Simulation summary

CH<sub>3</sub>CHI(ads) on Cl-precovered Ru(0001) with an Cl areal density of 5.9 × 10^14 cm⁻², lateral cell area: 1.02 nm²; rev-vdW-DF2 (remark: this method missed its lab check on clean surfaces); formation energy relative to CH<sub>4</sub>(g), HI(g) and H<sub>2</sub>(g) 0.82 eV; ΔE<sub>ads</sub> relative to the clean surface (positive = weaker adsorption) -1.07 eV